Simulation summary

At the r2SCAN+rVV10 level, atomic N adsorbed on Ir(111), with a quarter layer of O in fcc hollows (2×2) (adsorbate surface density 0.98 × 10¹⁸ m⁻²) shows a shortest bond from adsorbate N to surface Ir of 1.92 Å.